| compound | space group | case | functional | remark | lowest q = 0 optical phonon frequency ν_opt (minus sign if imaginary) [cm^-1] |
|---|---|---|---|---|---|
| MgCd7SSe7 | P3m1, #156 | - | PET-MAD-S 1.6 (machine-learned potential) | - | 18.65 |
| NiIn2 | Fm-3m, #225 | same cell size and shape as PdIn2 | r2SCAN | - | 111.6 |
| SrCo3Ga2 | P6/mmm, #191 | same cell size and shape as SrIr3Ga2 | HSE06 | doubtful | 84.03 |
| PtS (platinum monosulfide) | P4_2/m, #84 | (001) plane strained biaxially by +0.75% | PBEsol | - | 69.24 |